Computed values

Formula	Space group	Case	Functional	Volume [Å³/atom]
CrGeF₄	#15	external pressure of 3 GPa	r²SCAN+rVV10	13.0